{"compound": "HfZr2TiN4", "space_group": "#187", "method": "HSEsol", "calculated energy gap [eV]": 0.00}
{"compound": "SnSi5", "space_group": "#119", "method": "PET-OMAD-S (machine-learned potential)", "incompressibility [GPa]": 76}
{"compound": "ZrNbRuC", "space_group": "#186", "method": "r²SCAN+SOC", "electronic density of states near the Fermi level (within about 0.2 eV) [states/eV per atom]": 0.511}
{"compound": "HfTiAl6", "space_group": "#123", "method": "MACE-MPA-0 (machine-learned potential)", "ΔHf [eV per atom]": -0.38}
{"compound": "B1 PbS", "system": "+3% shear strain between [110] and [001]", "method": "r²SCAN+rVV10", "mean nearest-neighbor separation [Å]": 2.971, "min. Pb–1NN distance [Å]": 2.971, "longest Pb bond length in the first coordination shell [Å]": 2.971}
{"compound": "BaIn2Se2Te2", "space_group": "#66", "method": "r²SCAN", "calculated energy gap [eV]": 1.84}
{"compound": "MgZnTe2", "space_group": "#26", "system": "+2.4% biaxial strain in the (100) plane, other dimensions held", "method": "PBEsol", "total (electronic + ionic) dielectric constant": 10.1}
{"compound": "Ga2Sc3N5", "space_group": "#160", "system": "on the lattice of Ga2Al3N5", "method": "HSE06", "calculated energy gap [eV]": 4.11}
{"compound": "ZrPtIn", "space_group": "F-43m", "method": "LDA", "calculated energy gap [eV]": 0.00}
{"compound": "cotunnite-type ZrO2", "method": "LDA", "lowest optical phonon frequency at Γ (imaginary shown as negative) [cm^-1]": 119.5, "direction-averaged optical dielectric constant": 6.207, "long-wavelength index of refraction (isotropic average)": 2.491, "lab value": "ZrO2 (phase not stated): electronic permittivity = 4.8 (from refractive index squared), refractive index = 2.2 (at 633 nm)"}
{"compound": "Be5CdTe6", "space_group": "#157", "method": "PBEsol", "average volume per atom [Å³/atom]": 23.7}
{"compound": "CaYSeS", "space_group": "#160", "system": "+3.6% shear strain between [0001] and [1-100]", "method": "HSE06", "lowest optical phonon frequency at Γ (imaginary shown as negative) [cm^-1]": 148.4}
{"compound": "NbV2SiC4", "space_group": "#156", "method": "WC", "remark": "doubtful: it includes the strain energy of another functional's geometry", "ΔHf [eV per atom]": 0.10}
{"compound": "NbWO4", "space_group": "#113", "method": "PBEsol", "lowest optical phonon frequency at Γ (imaginary shown as negative) [cm^-1]": 109.0, "phonon contribution to the basal-plane electrical resistivity at room temperature [μΩ cm]": 63.10, "c-axis electron-phonon resistivity at room temperature [μΩ cm]": 167.9, "λe-ph": 0.884, "electron mean free path at room temperature [nm]": 3.099}
{"compound": "RuAl4", "space_group": "#187", "method": "HSE06", "calculated energy gap [eV]": 0.00}
{"compound": "SrYZn", "space_group": "#129", "method": "HISS+SOC", "electronic density of states near the Fermi level (within about 0.2 eV) [states/eV per atom]": 0.824}
{"compound": "HfRuTiSi2", "space_group": "#119", "system": "on the lattice of HfRuNiSi2", "method": "r²SCAN", "remark": "without LO-TO splitting", "highest optical phonon frequency at Γ [cm^-1]": 664}
{"compound": "Na2SrO2", "space_group": "P-3m1", "method": "PBEsol", "total (electronic + ionic) dielectric constant": 12.0}
{"compound": "Ca3Sn2PbSe6", "space_group": "C2/m", "method": "HSE06", "average volume per atom [Å³/atom]": 27.2}
{"compound": "Ca2PdZn2", "space_group": "Immm", "method": "PBEsol", "incompressibility [GPa]": 54}
{"compound": "YTlSe2", "space_group": "#194", "method": "SCAN", "ΔHf [eV per atom]": -1.57}
{"compound": "K2PdO2", "space_group": "Immm", "method": "CHGNet 0.3.0 (machine-learned potential)", "lowest optical phonon frequency at Γ (imaginary shown as negative) [cm^-1]": -64.06}
{"compound": "MgTiRhTl", "space_group": "#216", "method": "PET-OMAD-S+D3(BJ) (machine-learned potential)", "remark": "without LO-TO splitting", "highest optical phonon frequency at Γ [cm^-1]": 313}
{"compound": "Mo2SnPb3", "space_group": "#42", "method": "r²SCAN", "ΔHf [eV per atom]": 0.30}